Simulation summary

Within rev-vdW-DF2//r²SCAN+rVV10, the reaction O-SnMe(NMe2)2* + O3 → O-Sn(NMe2)2(OOOMe)* (oxidant's insertion; following O-H* + SnMe(NMe2)3 → O-SnMe(NMe2)2* + HNMe2; the grafted Sn is bonded to one O of the surface) on α-cristobalite SiO2(101) with 4.9 single silanols per nm² (1.63 nm² cell) (remark: not checked against measurements; the surface has already gained unpaired spins) is found to have an adsorption energy before reaction, E(adsorbed) − E(separated) of -0.87 eV.
The etch step (*Ge)2GeI2 + I(g) → (*Ge)GeI3 + *Ge• (I• breaking the Ge-Ge back bond; once the site has reacted with 1 HI) on (2×1) Ge(100) with H on every dimer atom, one each (1.28 nm² slab cell) was studied in HSE06-D3(BJ)//r²SCAN+rVV10 (remark: not checked against measurements; without the halogen atom's spin-orbit coupling), where its E$_{ads}$ of the reactant prior to reaction (more negative = stronger binding) equals -0.76 eV and its ΔE from the separated reactants to the product equals -0.92 eV.